| Compound | Symmetry | Functional | ΔE relative to Imma (form 1) [meV per atom] |
|---|---|---|---|
| Li2CoNiO4 | C2/m | MACE-MPA-0 (machine-learned potential) | -0.880 |